First-principles data

## MnIr3Al2 (P-3m1, no. 164), up-up-down-down magnetic structure
r2SCAN meta-GGA results
largest spin moment on one atom: 3.849 μB